DFT results

compound & space group & theory & result \\
\hline
CaYNi2Ge4 & #38 & r2SCAN meta-GGA & Y 4d orbital occupancy per atom 2.1; E_F-referenced center of mass of the occupied Y 4d partial DOS -2.83 eV; Ni 3d orbital occupancy per atom 8.9; E_F-referenced center of mass of the occupied Ni 3d partial DOS -2.32 eV; Ge 4s orbital occupancy per atom 1.4; E_F-referenced center of mass of the occupied Ge 4s partial DOS -9.08 eV \\
CaIr2O6 & Pnma & r2SCAN meta-GGA & Ir 5d orbital occupancy per atom 6.4; E_F-referenced center of mass of the occupied Ir 5d partial DOS -4.39 eV; O 2p orbital occupancy per atom 4.9; E_F-referenced center of mass of the occupied O 2p partial DOS -4.30 eV \\
TlBa3IrO6 & #167 & r2SCAN meta-GGA & Tl 6s orbital occupancy per atom 1.1; thallium 6s band centre (filled states only, valence band top at zero) -5.89 eV; Tl 6p orbital occupancy per atom 0.8; thallium 6p band centre (filled states only, valence band top at zero) -3.59 eV; Ba 5p orbital occupancy per atom 5.9; barium 5p band centre (filled states only, valence band top at zero) -12.39 eV \\
CsInUBr6 & #163 & r2SCAN+U & Cs 5p orbital occupancy per atom 6.0; cesium 5p band centre (filled states only, valence band top at zero) -7.69 eV; In 5s orbital occupancy per atom 1.9; indium 5s band centre (filled states only, valence band top at zero) -2.09 eV; In 5p orbital occupancy per atom 0.8; U 6d orbital occupancy per atom 2.2 \\
Ni2PdS4 & #227 & r2SCAN meta-GGA & Ni 3d orbital occupancy per atom 8.5; E_F-referenced center of mass of the occupied Ni 3d partial DOS -3.10 eV; Pd 4d orbital occupancy per atom 8.9; E_F-referenced center of mass of the occupied Pd 4d partial DOS -3.34 eV; S 3p orbital occupancy per atom 4.5; E_F-referenced center of mass of the occupied S 3p partial DOS -4.58 eV \\
Li4Pr3Ge4 & Immm & r2SCAN meta-GGA & Pr 5d orbital occupancy per atom 2.2; E_F-referenced center of mass of the occupied Pr 5d partial DOS -1.67 eV; Ge 4s orbital occupancy per atom 1.4; E_F-referenced center of mass of the occupied Ge 4s partial DOS -7.73 eV; Ge 4p orbital occupancy per atom 3.3; E_F-referenced center of mass of the occupied Ge 4p partial DOS -1.51 eV \\
Ba2Co5P4 & #12 & r2SCAN meta-GGA & Ba 5p orbital occupancy per atom 6.0; E_F-referenced center of mass of the occupied Ba 5p partial DOS -13.66 eV; Co 3d orbital occupancy per atom 8.0; E_F-referenced center of mass of the occupied Co 3d partial DOS -2.02 eV; P 3p orbital occupancy per atom 4.0; E_F-referenced center of mass of the occupied P 3p partial DOS -4.31 eV \\
TiIn & #62 & r2SCAN meta-GGA & Ti 3d orbital occupancy per atom 2.9; E_F-referenced center of mass of the occupied Ti 3d partial DOS -1.34 eV; In 5s orbital occupancy per atom 1.1; E_F-referenced center of mass of the occupied In 5s partial DOS -6.09 eV; In 5p orbital occupancy per atom 2.4; E_F-referenced center of mass of the occupied In 5p partial DOS -3.01 eV \\